Computed values

| Formula | Case | Functional | Remark | Thermodynamic charge-state transition energy (0/-1) measured from the valence band top of amorphous La₂O₃ [eV] | Energy from the 0/-1 transition level up to the amorphous La₂O₃ CBM [eV] | Thermodynamic charge-state transition energy (0/-1) measured from the valence band top of amorphous SiO₂ [eV] | Energy from the 0/-1 transition level up to the amorphous SiO₂ CBM [eV] |
|---|---|---|---|---|---|---|---|
| V_O near the a-La₂O₃/a-SiO₂ interface | 4.0 Å into the amorphous La2O3 from interface 2, at a site bonded to 4 La | DFT-HSE06 | one site in one model; the glass itself may hold the carrier; this method missed its lab check | 4.33 | 0.39 | 6.43 | 1.05 |